Simulation summary

MS1 predicts that tetragonal Ag1 Ba2 Cu1 (#123) has a formation energy per atom of -0.06 eV atom⁻¹.